Calculated properties

- ordered InTe₀.₂₅Se₀.₅S₀.₂₅ in Pm, no. 6, atomically thin sheet, 2-layer-thick film: DFT (LDA) calculated bandgap energy 0.85 eV
- ordered W₀.₅Mo₀.₅ in Cmmm, no. 65, (010) face, t_film = 13.5 Å: PW91 (remark: doubtful) density of states N(E) averaged over approximately E_F ± 0.2 eV 0.715 states/eV per atom